DFT results

Compound; Space group; Functional; Formation energy [eV per atom]
orthorhombic Ag1 S4 U1 Y1; No. 74; r2SCAN+rVV10; -1.63